Calculated properties

| compound | space group | case | theory | remark | dissolution energy at saturation [eV] | ΔV [Å³ per solute atom] |
|---|---|---|---|---|---|---|
| hexagonal ScMnGe | P-62m, No. 189 | dilute solid solution of arsenic | r²SCAN | it replaces Ge | 0.43 | -1.7 |